Task: estimate the r²SCAN result for LaRhZn3 (P21/m).
Answer: electron occupation of the 5d subshell per lanthanum atom 2.8, centroid of the occupied La 5d PDOS (EF = 0) -2.54 eV, electron occupation of the 4f subshell per lanthanum atom 0.2, centroid of the occupied La 4f PDOS (EF = 0) -1.68 eV, electron occupation of the 4d subshell per rhodium atom 8.6 and centroid of the occupied Rh 4d PDOS (EF = 0) -2.19 eV

Q: What does r²SCAN give for the lanthanum ruthenium rhodium silicide LaRuRhSi₂ (I-4m2)?
A: The electron occupation of the 5d subshell per lanthanum atom is 2.1, the centroid of the occupied La 5d PDOS (EF = 0) is -2.91 eV, the electron occupation of the 4f subshell per lanthanum atom is 0.2, the centroid of the occupied La 4f PDOS (EF = 0) is -2.21 eV, the electron occupation of the 4d subshell per ruthenium atom is 7.5 and the centroid of the occupied Ru 4d PDOS (EF = 0) is -2.66 eV.

Q: What does r²SCAN give for the scandium nickel phosphide Sc₂Ni₁₂P₇ (P-6)?
A: The electron occupation of the 3d subshell per scandium atom is 2.1, the centroid of the occupied Sc 3d PDOS (EF = 0) is -2.84 eV, the electron occupation of the 3d subshell per nickel atom is 8.8, the centroid of the occupied Ni 3d PDOS (EF = 0) is -2.60 eV, the electron occupation of the 3p subshell per phosphorus atom is 3.9 and the centroid of the occupied P 3p PDOS (EF = 0) is -5.57 eV.

Q: What does r²SCAN give for pyrostilpnite (Ag₃SbS₃)?
A: The electron occupation of the 4d subshell per silver atom is 9.8, the occupied Ag 4d band center relative to the valence band maximum is -3.51 eV, the electron occupation of the 5s subshell per antimony atom is 1.8, the occupied Sb 5s band center relative to the valence band maximum is -8.49 eV, the electron occupation of the 5p subshell per antimony atom is 2.5 and the electron occupation of the 3p subshell per sulfur atom is 4.8.

Task: estimate the r²SCAN+rVV10 result for the potassium silver tantalum sulfide K₃Ag₃Ta₂S₈ (C2/c).
Answer: electron occupation of the 3p subshell per potassium atom 6.0, occupied K 3p band center relative to the valence band maximum -13.38 eV, electron occupation of the 4d subshell per silver atom 9.7, occupied Ag 4d band center relative to the valence band maximum -3.54 eV, electron occupation of the 5d subshell per tantalum atom 3.8 and electron occupation of the 3p subshell per sulfur atom 4.7

Task: estimate the r²SCAN result for Pt₅Cu₂ intermetallic (C2/c).
Answer: electron occupation of the 5d subshell per platinum atom 9.0, centroid of the occupied Pt 5d PDOS (EF = 0) -3.32 eV, electron occupation of the 3d subshell per copper atom 9.7 and centroid of the occupied Cu 3d PDOS (EF = 0) -2.23 eV

Q: What does r²SCAN give for Sr₃Pd₂Pt₂Ga₄ intermetallic (P-3m1)?
A: The electron occupation of the 4p subshell per gallium atom is 2.2 and the centroid of the occupied Ga 4p PDOS (EF = 0) is -2.73 eV.

Task: estimate the r²SCAN result for the yttrium tantalum oxide Y₃TaO₇ (P-1).
Answer: electron occupation of the 4d subshell per yttrium atom 1.1, occupied Y 4d band center relative to the valence band maximum -2.32 eV, electron occupation of the 5d subshell per tantalum atom 2.3, occupied Ta 5d band center relative to the valence band maximum -3.74 eV, electron occupation of the 2p subshell per oxygen atom 4.9 and occupied O 2p band center relative to the valence band maximum -1.91 eV